We ran optPBE-vdW on LiKSe [#62] and found that its hole mass (harmonic mean over directions) is 0.789 m_e.

We ran r2SCAN on Hf₂Sc₂O₇ [#12] and found that its hole mass (harmonic mean over directions) is 2.011 m_e.

We ran LDA on Ga₂AlPO₇ [#8] (remark: doubtful) and found that its hole mass (harmonic mean over directions) is 2.457 m_e.

When LuZrSbO6 [P312] is calculated with vdW-DF2 (remark: doubtful), the hole mass (harmonic mean over directions) is 2.288 m_e.

We ran HSE06 on Ba₄SbI₅ [#12] and found that its hole mass (harmonic mean over directions) is 0.767 m_e.

When HfBaS₃ [#167] is calculated with PBEsol, the hole mass (harmonic mean over directions) is 0.294 m_e.

We ran PBEsol on MgPtO3 [R3c] and found that its hole mass (harmonic mean over directions) is 1.656 m_e, its shear modulus (Hill average) is 88.39 GPa, its Young's modulus (Hill average) is 230.5 GPa, its elastic constant C11 is 306.9 GPa, its elastic constant C12 is 141.6 GPa and its elastic constant C13 is 155.6 GPa.

We ran rVV10 on ordered In₀.₇₅Ga₀.₂₅SbSe [#8] and found that its hole mass (harmonic mean over directions) is 0.837 m_e, its shear modulus (Hill average) is 9.89 GPa, its Young's modulus (Hill average) is 25.86 GPa, its highest zone-centre vibration of the computed cell is 218.8 cm⁻¹, its energy of mixing from InSbSe and GaSbSe in the Pm structure is 5.346 meV/atom and its Poisson's ratio (Hill average) is 0.308.

We ran rVV10 on Al₂Mg₂S₂Se₃ [#164] and found that its hole mass (harmonic mean over directions) is 0.531 m_e, its shear modulus (Hill average) is 21.97 GPa, its Young's modulus (Hill average) is 55.98 GPa, its elastic constant C11 is 97.69 GPa and its elastic constant C12 is 33.30 GPa.

When Al₂PbS₄ [#97] is calculated with PBEsol+SOC, the hole mass (harmonic mean over directions) is 1.010 m_e, the shear modulus (Hill average) is 23.93 GPa, the Young's modulus (Hill average) is 60.68 GPa, the elastic constant C11 is 62.49 GPa and the elastic constant C12 is 30.10 GPa.

We ran PBEsol on CaLi₂I₄ [#12] and found that its hole mass (harmonic mean over directions) is 0.737 m_e, its shear modulus (Hill average) is 5.31 GPa, its Young's modulus (Hill average) is 13.99 GPa, its Poisson's ratio (Hill average) is 0.317 and its longitudinal speed of sound in a polycrystal is 2.287 km/s.

We ran r2SCAN on Mg₂BaS₃ [#71] and found that its hole mass (harmonic mean over directions) is 0.541 m_e.